Calculated properties

Task: estimate the r2SCAN result for Sc₃TlB [Pm3̄m].
Answer: principal EFG component Vzz at the Sc site -10.4 ×10²¹ V/m², Sc quadrupolar asymmetry parameter ηQ 0.00, Sc quadrupolar coupling magnitude 55.3 MHz, highest pure quadrupole resonance frequency of scandium 11.9 MHz, principal EFG component Vzz at the Tl site 0.00 ×10²¹ V/m² and principal EFG component Vzz at the B site 0.00 ×10²¹ V/m²

Q: What does r2SCAN give for La₁₂AlGe₅ [Immm]?
A: The La 5d orbital occupancy per atom is 2.1, the centre of gravity of the occupied La 5d states with respect to the Fermi energy is -1.38 eV, the La 4f orbital occupancy per atom is 0.1, the centre of gravity of the occupied La 4f states with respect to the Fermi energy is -1.12 eV, the Al 3p orbital occupancy per atom is 2.3 and the centre of gravity of the occupied Al 3p states with respect to the Fermi energy is -1.05 eV.

Task: estimate the r2SCAN+rVV10 result for InTe₃ [Cmcm].
Answer: cell volume per atom 30.7 Å3/atom

Q: What does r2SCAN give for Ba₂Ir₂Sn₂N [C2/m]?
A: The principal EFG component Vzz at the Ba site is -6.38 ×10²¹ V/m², the Ba quadrupolar asymmetry parameter ηQ is 0.58, the Ba quadrupolar coupling magnitude is 36.4 MHz, the highest pure quadrupole resonance frequency of barium is 19.2 MHz, the principal EFG component Vzz at the Sn site is -14.7 ×10²¹ V/m² and the Sn quadrupolar asymmetry parameter ηQ is 0.84.

Q: What does r2SCAN give for MoGaAl [P1̄]?
A: The imaginary part of the dielectric constant due to interband transitions at 3 eV is 16 and the imaginary part of the dielectric constant due to interband transitions at 5 eV is 16.

Task: estimate the r2SCAN result for Li₂BaMg(PO₄)₂ [P3̄].
Answer: energy separation ΔE to the next valence band 0.00 eV

Q: What does HSE06 give for Hf4NbN5 [I4/m]?
A: The calculated E_gap is 0.00 eV.

Task: estimate the r2SCAN result for orthorhombic Y₂W₃O₁₂.
Answer: me* (DOS) 3.1 m_0, electron effective density of states (Nc) at room temperature 1.4e+20 per cm³, gap to the next-higher conduction band 0.00 eV, mh* 11 m_0, hole density-of-states effective mass 11 m_0 and 300 K effective density of valence-band states NV 8.7e+20 per cm³

Task: estimate the r2SCAN result for Nb2Pt9Ga [P4/mmm].
Answer: calculated band-gap energy (incl. SOC) 0.00 eV

Q: What does r2SCAN give for LiPb₂SbS₄ [Imma]?
A: The imaginary part of the dielectric constant due to interband transitions at 0.5 eV is 2.8, the imaginary part of the dielectric constant due to interband transitions at 0.75 eV is 3.7, the imaginary part of the dielectric constant due to interband transitions at 1 eV is 5.6, the imaginary part of the dielectric constant due to interband transitions at 1.25 eV is 8.0, the imaginary part of the dielectric constant due to interband transitions at 1.5 eV is 11 and the imaginary part of the dielectric constant due to interband transitions at 2 eV is 17.

Q: What does r2SCAN give for NiCuIn₃ [Imma]?
A: The mean Bader atomic volume of nickel is 14.4 Å^3, the mean Bader atomic volume of copper is 15.2 Å^3 and the mean Bader atomic volume of indium is 20.7 Å^3.

Q: What does r2SCAN give for Y3Ru2Sn [P4/mmm]?
A: The cell volume per atom is 21.9 Å3/atom.